Computed values

## HfZrGeC (P-6m2)
DFT-r2SCAN results
remark: metallic, and in good metals electrons carry most of the heat
Wiedemann–Franz electronic thermal conductivity at 300 K: 21 W m⁻¹ K⁻¹
Pugh ratio (K/G): 1.61
longitudinal speed of sound: 5.66 km/s
vt: 3.30 km/s
Debye velocity: 3.66 km/s
θ_Debye: 430 K
κph,min: 1.1 W m⁻¹ K⁻¹

## LaRuSi (P4/nmm)
DFT-r2SCAN results
remark: metallic, and in good metals electrons carry most of the heat
Wiedemann–Franz electronic thermal conductivity at 300 K: 14 W m⁻¹ K⁻¹
Pugh ratio (K/G): 1.71
longitudinal speed of sound: 4.25 km/s
vt: 2.44 km/s
Debye velocity: 2.71 km/s
θ_Debye: 290 K
κph,min: 0.65 W m⁻¹ K⁻¹

## Co2GaGe2 (P-3m1)
DFT-r2SCAN results
remark: metallic, and in good metals electrons carry most of the heat
Wiedemann–Franz electronic thermal conductivity at 300 K: 60 W m⁻¹ K⁻¹
Pugh ratio (K/G): 2.37
longitudinal speed of sound: 5.40 km/s
vt: 2.81 km/s
Debye velocity: 3.14 km/s
θ_Debye: 394 K
κph,min: 1.1 W m⁻¹ K⁻¹

## MnCo4Ga3 (Pmmm)
DFT-r2SCAN results
remark: metallic, and in good metals electrons carry most of the heat
PBEsol Wiedemann-Franz electronic thermal conductivity κel at 300 K: 39 W m⁻¹ K⁻¹
Pugh ratio (K/G): 1.80
longitudinal speed of sound: 5.78 km/s
vt: 3.27 km/s
Debye velocity: 3.63 km/s
θ_Debye: 476 K
κph,min: 1.3 W m⁻¹ K⁻¹